crystal & functional & activation barrier from the adsorbed reactant [eV] \\
\hline
decomposition of adsorbed SiClF to adsorbed SiCl and adsorbed F on silicon-terminated HfSi(210) (indexed with b < c < a) & RPBE//rev-vdW-DF2 & 0.56 \\